Computed values

WC gives Sr2PbO2S2 (space group C2/m) (remark: doubtful: it includes the strain energy of another functional's geometry) an E_f of -1.73 eV per atom.
vdW-DF gives TiMo (space group C2/m) an E_f of -0.13 eV per atom.
MACE-MPA-0 (machine-learned potential) gives Co2VGeSi2 (space group P4/mmm) an E_f of -0.28 eV per atom.
TM predicts that Fe3In2B2 (space group Cmmm) (FM spin arrangement) (remark: doubtful: it includes the strain energy of another functional's geometry) has an E_f of -0.08 eV per atom.
DFT-PBEsol gives NiPt4Al5 (space group P3m1) an E_f of -0.47 eV per atom.
DFT-HSE06 predicts that Sr2LaNbO6 (space group C2/m) has an E_f of -3.16 eV per atom.
DFT-r2SCAN predicts that YScCTe (space group P63mc) has an E_f of -1.08 eV per atom.
DFT (LDA) gives K2PbHfSe4 (space group P2/m) (remark: doubtful: it includes the strain energy of another functional's geometry) an E_f of -1.14 eV per atom.
OFR2 predicts that IrGeTe4 (space group P2/m) (remark: doubtful: it includes the strain energy of another functional's geometry) has an E_f of -0.20 eV per atom.
Measurements on CrB2 (P6/mmm) find a formation enthalpy of -31 kcal/mol (C32, hexagonal). DFT (LDA) gives AlB2-type CrB2 (space group P6/mmm) an E_f of -0.38 eV per atom.
DFT (LDA) predicts that MgZrO3 (space group P4mm) (remark: doubtful: it includes the strain energy of another functional's geometry) has an E_f of -3.12 eV per atom.
WC predicts that Sc3GaO6 (space group R3) (remark: doubtful: it includes the strain energy of another functional's geometry) has an E_f of -3.33 eV per atom.
MACE-MPA-0 (machine-learned potential) predicts that VNb2Cr2N5 (space group Imm2) has an E_f of -0.72 eV per atom.
DFT-r2SCAN gives Co3Pb (space group Cmcm) (remark: doubtful: it relaxed to a cell whose proportions differ from the given one's by over 8%) an E_f of 0.44 eV per atom.
DFT-r2SCAN gives MgCdH4F8 (space group F222) an E_f of -2.29 eV per atom.
SevenNet-0 (machine-learned potential) predicts that Ba6AlBiSb (space group P-6) (remark: doubtful: it relaxed to a cell whose proportions differ from the given one's by over 8%) has an E_f of -0.71 eV per atom.
WC gives InTaP2O8 (space group C2/m) (remark: doubtful: it includes the strain energy of another functional's geometry) an E_f of -2.23 eV per atom.
DFT-PBEsol gives Cu9InSn2 (space group P4/mmm) an E_f of 0.00 eV per atom.
SOGGA gives SrIrRhO6 (space group P-31m) an E_f of -1.26 eV per atom.
SOGGA gives Sc4AgHg2In (space group R-3m) an E_f of -0.47 eV per atom.
DFT-r2SCAN predicts that Al6O (space group R-3m) has an E_f of -0.51 eV per atom.
DFT-PBEsol predicts that LiFeHfSnO6 (space group R3) (remark: not the ground state) has an E_f of -2.16 eV per atom.
DFT-PBEsol gives RbGaP (space group C2/m) an E_f of -0.39 eV per atom.
DFT-PBEsol predicts that MoIr8 (space group I4/mmm) has an E_f of -0.15 eV per atom.